Calculations on an additional cobalt atom in the amorphous Y2O3 matrix (in charge state 0, mean value across supercells) with r²SCAN (remark: a learned potential made the glass) yield a Bader charge of Co at the transition state of migration of 0.14 e, a M_tot (migration transition state) of 1 Bohr magnetons, a shortest interatomic distance to Co at the migration transition state of 1.81 Å and a deformation energy of the glass at the diffusion transition state of -0.60 eV.
Calculations on an extra Co atom in amorphous SiO2 of ordinary density, built by bond switching (charge +3, mean over cells' lowest sites) with r²SCAN (remark: the glass is a bond-switching model; charge or spin leaves the guest in some cells) yield a net atomic charge of Co from Bader analysis of 1.57 e and a total magnetisation of 4 Bohr magnetons.